{"formula": "ordered Hf0.5Zr0.5O2(110)", "sg": "I41/a, No. 88", "case": "7.1 Å film", "xc": "HSE06@PBE", "ionization potential [eV]": 6.88}